compound & space group & case & theory & result \\
\hline
3C-SiC & F-43m & F on C's site, charge +3 & r²SCAN & d(F–Si) to the closest Si atom 1.90 Å; d(F–Si) for the 2nd–4th nearest Si atoms 2.30 Å \\
diamond cubic silicon & Fd-3m, no. 227 & interstitial fluorine atom, net charge -1 e & GGA-PBEsol & interatomic separation r(F-Si) for the 4 Si atoms closest to F 2.32 Å; harmonic fluorine–silicon stretch constant for the 4 closest silicon atoms -0.7 eV/Å²; d(F–Si) for the 5th–10th nearest Si atoms 2.75 Å; F–Si stretching force constant for the 5th to 10th nearest Si atoms 1.0 eV/Å² \\